formula & space group & system & method & RPBE-calculated hydrogen adsorption energy ΔE_H* [eV] \\
\hline
Rh2SnTe & P21/c & (100) surface & RPBE & -0.21 \\